[BLYP] Au₄Pd₂Ti (space group C2/m), (100) slab, 4.5 Å thin film (remark: doubtful: it includes the strain energy of another functional's geometry): specific surface energy = 0.81 J m⁻²